DFT results

When AsOF (space group P-1) (at a pressure of 2 GPa) is calculated with r2SCAN+D3(BJ), the volume per atom is 13.9 Å³/atom. We ran LDA on CoPtHf<sub>4</sub> (space group P4/mmm) and found that its volume per atom is 17.4 Å³/atom. We ran BEEF-vdW on AuPtCa<sub>2</sub> (space group Amm2) and found that its volume per atom is 25.1 Å³/atom. We ran LDA on Hg<sub>8</sub>S<sub>6</sub>TeSe (space group Pm) and found that its volume per atom is 26.2 Å³/atom. We ran PBEsol on In<sub>2</sub>SbGaAlAs<sub>5</sub> (space group Cm) ([001] axis strained uniaxially by +3%) and found that its volume per atom is 26.6 Å³/atom. When Ag3BiS2Te2 (space group C2) is calculated with HISS, the volume per atom is 29.0 Å³/atom. When Zn<sub>3</sub>LiZr<sub>4</sub> (space group P4/mmm) is calculated with PBEsol, the volume per atom is 17.9 Å³/atom. We ran SG4 on Cd<sub>2</sub>SeTe (space group P3m1) and found that its volume per atom is 31.2 Å³/atom. We ran PBEsol on CuIrGa2 (space group Fm-3m) and found that its volume per atom is 13.6 Å³/atom. When Al<sub>2</sub>In<sub>2</sub>PAs<sub>3</sub> (space group P-4m2) (under biaxial strain of +1% in the (110) plane) is calculated with HSE12, the volume per atom is 25.0 Å³/atom. We ran MS2 on In<sub>3</sub>AuCo (space group P3m1) and found that its volume per atom is 19.1 Å³/atom. When Sn2PtSe5S (space group Cm) is calculated with r2SCAN+rVV10, the volume per atom is 24.7 Å³/atom.